Computed values

When CsXeF7 (P213) is calculated with r²SCAN, the maximum longitudinal piezoelectric stress coefficient is 0.08 C/m2, the maximum longitudinal piezoelectric strain coefficient is 5.6 pC/N, the max. piezo charge constant d (shear mode) is 9.7 pC/N, the hydrostatic d coefficient magnitude is 0.0 pC/N, the longitudinal g_max is 95.3 mV m/N and the maximum k_t² is 0.4 %.
When ordered GeSe0.5S0.5 (R3m, rhombohedral) is calculated with r2SCAN+rVV10 and r2SCAN, the maximum longitudinal piezoelectric stress coefficient is 0.63 C/m2, the maximum longitudinal piezoelectric strain coefficient is 95.2 pC/N, the max. piezo charge constant d (shear mode) is 93.8 pC/N, the hydrostatic d coefficient magnitude is 52.4 pC/N, the longitudinal g_max is 709 mV m/N and the maximum k_t² is 25.3 %.
We ran r2SCAN+U and HSE06 on nickel orthotellurate (R3, rhombohedral) and found that its maximum longitudinal piezoelectric stress coefficient is 0.38 C/m2, its maximum longitudinal piezoelectric strain coefficient is 1.8 pC/N, its max. piezo charge constant d (shear mode) is 3.5 pC/N, its hydrostatic d coefficient magnitude is 1.1 pC/N, its longitudinal g_max is 22.0 mV m/N and its maximum k_t² is 0.6 %.
We ran r2SCAN+rVV10 and r2SCAN on lithium formate monohydrate (Pna21, orthorhombic) and found that its maximum longitudinal piezoelectric stress coefficient is 0.22 C/m2, its maximum longitudinal piezoelectric strain coefficient is 8.7 pC/N, its max. piezo charge constant d (shear mode) is 15.2 pC/N, its hydrostatic d coefficient magnitude is 0.4 pC/N, its longitudinal g_max is 219 mV m/N and its maximum k_t² is 2.4 %.